Computed values

AM05 gives Ti2GaGe3 in Amm2 (+2.4% biaxial strain in the (001) plane) a density of states within about 0.2 eV of the Fermi level of 0.355 states/eV per atom, an energy relative to the unstrained cell of 15.79 meV/atom and a mean in-plane stress, positive in tension of 6.524 GPa.

HSE03 gives LaIrGa5 in P4/mmm, #123 (using the LaCoGa5 cell parameters) a density of states within about 0.2 eV of the Fermi level of 0.267 states/eV per atom.

optB88-vdW gives ZrTa2C in P63/mmc a density of states within about 0.2 eV of the Fermi level of 1.005 states/eV per atom.

HSE06 gives PdAl in Pm-3m, #221 (using the PdCu cell parameters) a density of states within about 0.2 eV of the Fermi level of 0.250 states/eV per atom and a mean Fermi velocity of 12.15 10⁵ m/s.

PBEsol gives Mn3FeAl4 in P4/mmm (-1.5% biaxial strain in the (110) plane) a density of states within about 0.2 eV of the Fermi level of 0.738 states/eV per atom, a spin polarisation near the Fermi level of -61.34 %, a largest spin moment on one atom of 1.996 μB, an energy relative to the unstrained cell of 5.572 meV/atom and a mean in-plane stress, positive in tension of -4.955 GPa.

SCAN predicts that CoNi2AgAl4 in P4/mmm, #123 has a density of states within about 0.2 eV of the Fermi level of 0.523 states/eV per atom.

WC predicts that HfAuCu4 in F-43m, #216 (pressure: 8 GPa) has a density of states within about 0.2 eV of the Fermi level of 0.523 states/eV per atom.

r²SCAN predicts that LaAgPdAu in Pmmm, #47 has a density of states within about 0.2 eV of the Fermi level of 0.431 states/eV per atom, a mean Fermi velocity of 6.397 10⁵ m/s, a Drude plasma energy (mean over directions) of 5.162 eV and a resistivity times mean free path, ρλ (mean over directions) of 14.04 10⁻¹⁶ Ω m².